DFT results

PET-MAD-S 1.6 (machine-learned potential) gives Zn3Hg5Se4Te4 (P3m1) (Cm order with 50% unlike pairs) (remark: without LO-TO splitting) a highest phonon wavenumber at q = 0 (without LO–TO splitting) of 205 cm⁻¹.
r2SCAN meta-GGA predicts that CaZnSb₂ (I4/mmm) (remark: without LO-TO splitting) has a highest phonon wavenumber at q = 0 (without LO–TO splitting) of 197 cm⁻¹.